First-principles data

Crystal, Case, Functional, Remark, Quadrupole coupling C_Q of ¹⁷O [MHz]
amorphous In₂O₃, "O atom (bonded to 4 In at 2.16 to 2.30 Å), defect-free, quenched sample 2", r2SCAN with semicore states, such values missed their lab check; a learned potential made the glass, -2.15
reduced-density amorphous InGaZnO₄ (ρ = 4.75 g cm⁻³), "O atom (bonded to 1 In and 2 Ga; 3.47 Å from the defect) at interstitial H (charge -1; as a hydroxyl; nearest metals Ga at 2.3 Å, Zn at 2.5 Å, Ga at 2.7 Å, Ga at 2.8 Å and Zn at 3.0 Å)", LAK on r2SCAN geometries, "such values missed their lab check; a learned potential made the glass; it may ionize in a larger cell; metals trap two of the electrons, and in HSE06 such forms are almost never as stable as charge +1; includes a lasting rearrangement of the glass", 4.82